At the vdW-DF2 level, PdMoTi₂ in P4/mmm, no. 123 shows an electronic density of states near the Fermi level (within about 0.4 eV) of 0.767 states/eV per atom.